the study of a defect (r²SCAN, against HSE06's band edges) predicts that B on Si's site in BaGeSi5N8 [Cc] has a dopant formation energy at mid-gap of 0.51 eV.